r2SCAN-D4//ωB97X-D3(BJ) predicts that the gas-phase reaction MoCl5 + Si(OH)(NH2)3 → Mo(OSi(NH2)3)Cl4 + HCl (second reactant: a molecular model of a silanol on nitride; surface modeled: silicon nitride) (remark: not checked against measurements) has an activation enthalpy at 298 K (from separated reactants, doublet path) of -26.7 kJ/mol.

ωB97M(2)//PBE0-D3(BJ) predicts that the gas-phase reaction TiCp2Cl2 + SiH4 → TiCp2HCl + SiH3Cl (remark: not checked against measurements) has an activation enthalpy at 298 K (one step, from separated reactants) of 121.8 kJ/mol.

ωB97M-V//ωB97X-D3(BJ) gives the metathesis reaction SiH2I2 + Al(CH3)3 → SiH2ICH3 + Al(CH3)2I in the gas phase (remark: not checked against measurements) an activation enthalpy at 298 K (from separated reactants, singlet path) of 68.2 kJ/mol.

r2SCAN-D4//PBE0-D3(BJ) gives the gas-phase reaction Si(CH3)3(OC(CH3)(CHC(CH3)(O))) → Hacac + Si(CH2)(CH3)2 (Hacac: acetylacetone (enol)) (remark: the same calculation in ωB97M-V missed its lab check on main-group barriers) an activation enthalpy at 298 K (one step) of 287.3 kJ/mol.

PBE0-D3(BJ)//ωB97X-D3(BJ) predicts that the vapor-phase conversion of MoF6 to Mo((CH3)3CNH)F5 by protonolysis with (CH3)3CNH2 (byproduct HF) (remark: the same calculation in ωB97M-V missed its lab check on activation energies) has an activation enthalpy at 298 K (from separated reactants, singlet path) of 57.6 kJ/mol.

CCSD(T)//ωB97X-D3(BJ) predicts that the vapor-phase conversion of PtCl2(CO) into PtH(OH)Cl2(CO) via H2O oxidative addition (remark: the same calculation in ωB97M-V missed its lab check on activation energies; its basis overbinds saddles with such heavy atoms, so the barrier is probably too low) has an activation enthalpy at 298 K (from separated reactants, singlet path) of 78.3 kJ/mol.

r2SCAN-D4//PBE0-D3(BJ) gives the gas-phase reaction SiH3(NHEt) → SiH4 + HN=CHMe (remark: not checked against measurements) an activation enthalpy at 298 K (one step) of 290.4 kJ/mol.

r2SCAN-D4//PBE0-D3(BJ) gives the gas-phase reaction Mo(Me-amd)3 + H2 → MoH(Me-amd)2 + HMe-amd (Me-amd: N,N'-dimethylacetamidinato) (remark: not checked against measurements; oxidative addition wasn't searched) an activation enthalpy at 298 K (one step, from separated reactants) of 143.3 kJ/mol.